Simulation summary

Ag1 Cu1 Ga2 O4 (P-6m2)
functional: r²SCAN
ΔHf: -1.47 eV per atom

As1 Cl1 Se1 (P21/m)
functional: DFT-LDA
ΔHf: -0.46 eV per atom

Ag4 Co1 (I4/m)
functional: BEEF-vdW
ΔHf: 0.26 eV per atom

MgZnSi2Sb2P2 (C2)
functional: N12
ΔHf: -0.06 eV per atom

Mo1 Sc1 V4 (F-43m)
functional: RPA@r²SCAN
ΔHf: 0.12 eV per atom

ordered Mg0.2Hg0.8Se0.2Te0.8 (R3m)
functional: rSCAN
remark: doubtful: it includes the strain energy of another functional's geometry
ΔHf: -0.39 eV per atom

ordered Sn0.25Ge0.375Si0.375 (Pm)
functional: GGA-PBEsol
ΔHf: 0.08 eV per atom

Hf1 Si1 W1 (Ima2)
functional: OFR2
ΔHf: -0.43 eV per atom

Ca2NH (P-3m1)
functional: SCAN+rVV10
ΔHf: -0.91 eV per atom

Al1 Ge1 La1 Zn2 (Imm2)
functional: PBEsol+D3(BJ)
ΔHf: -0.51 eV per atom

C4 Nb1 W3 (Amm2)
functional: GGA-PBEsol
ΔHf: -0.23 eV per atom

Al1 O4 Rb1 Si1 (I-4)
functional: revTPSS
ΔHf: -2.79 eV per atom

La2PdAgGe2 (P-6m2)
functional: vdW-DF-cx
remark: doubtful: it includes the strain energy of another functional's geometry
ΔHf: -0.80 eV per atom

Al1 O4 Ta1 (Cmmm)
functional: WC
remark: doubtful: it includes the strain energy of another functional's geometry
ΔHf: -3.00 eV per atom

Ge1 Li2 Mo1 N4 (I-4)
functional: MACE-MPA-0 (machine-learned potential)
ΔHf: -0.46 eV per atom

Ag1 Au1 Li2 S4 Ti1 (I222)
functional: rev-vdW-DF2
ΔHf: -0.98 eV per atom

Hg1 Ni1 Si2 Y1 (I-4m2)
functional: GGA-PBEsol
ΔHf: -0.49 eV per atom

LaHfPd2 (P4/mmm)
functional: DFT-LDA
remark: doubtful: it includes the strain energy of another functional's geometry
ΔHf: -0.67 eV per atom

Ga1 Hg2 K1 Te4 (I-42m)
functional: r²SCAN
ΔHf: -0.44 eV per atom

F6 K1 Na1 Sn1 (P312)
functional: r²SCAN+SOC
ΔHf: -2.95 eV per atom

Li1 Se2 Y1 (R-3m)
functional: GGA-PBEsol
ΔHf: -1.73 eV per atom

TiTaNbIr (F-43m)
functional: SevenNet-0 (machine-learned potential)
ΔHf: -0.43 eV per atom

K1 Se4 Te1 Tl1 (Cm)
functional: PET-OMat-S (machine-learned potential)
ΔHf: -0.43 eV per atom

Co4 Ir1 Ti1 (F-43m)
functional: RPA@PBEsol
remark: doubtful: it includes the strain energy of another functional's geometry
ΔHf: -0.21 eV per atom

Cs1 K1 O3 Pb2 (C2)
functional: DFT-LDA
ΔHf: -1.48 eV per atom

C4 Ge1 Pb5 (I-4m2)
functional: AM05
ΔHf: 1.34 eV per atom

C1 Hf3 Zr1 (Pm-3m)
functional: MACE-MPA-0 (machine-learned potential)
ΔHf: -0.30 eV per atom

Ge2 S2 Se1 Sn1 (P3m1)
functional: r²SCAN
remark: doubtful: it relaxed to a cell whose proportions differ from the given one's by over 8%
ΔHf: -0.25 eV per atom

ordered CdGeAs1.5P0.5 (C2)
functional: GGA-PBEsol
ΔHf: -0.06 eV per atom

F6 Pd1 Ra1 (R-3m)
functional: r²SCAN
ΔHf: -2.60 eV per atom

Cd3 S2 Te1 (C2)
functional: PET-OMat-S (machine-learned potential)
ΔHf: -0.45 eV per atom

Cs2CdS2 (Ibam)
functional: DFT-LDA
ΔHf: -1.10 eV per atom